DFT results

Compound & Case & Theory & Remark & Result \\
\hline
monoclinic hafnium dioxide & B interstitial defect, spin-polarized, total moment 0 μB at charge state +1 and 1 μB at charge state 0 & HISS + one-dimensional multiphonon theory with HSE06 coupling & one charge is never the lowest (negative U); from an extrapolated curve; near or past the s-wave limit, so it only shows fast capture; such values missed their lab check badly, and real capture can be far faster & electron capture cross-section σ$_n$ at 300 K via direct multiphonon emission, defect charge q = +1 before capture 6.2e-13 cm² \\
4H-silicon carbide & carbon divacancy, both on k sites of C, spin moment 1 μB in charge state +1 and 0 μB in charge state 0 & HSE06 + one-dimensional multiphonon theory & from an extrapolated curve; other routes probably dominate; such values missed their lab check badly, and real capture can be far faster & electron capture cross-section σ$_n$ at 300 K via direct multiphonon emission, defect charge q = +1 before capture 5.7e-19 cm²; electron capture cross-section σ$_n$ at 150 K via direct multiphonon emission, defect charge q = +1 before capture 4.5e-19 cm²; electron capture cross-section σ$_n$ at 450 K via direct multiphonon emission, defect charge q = +1 before capture 1.2e-18 cm²; direct multiphonon electron capture coefficient at 300 K for the defect in charge state +1 1.1e-11 cm³/s; activation energy of the electron capture cross-section near 300 K, charge state +1 0.03 eV \\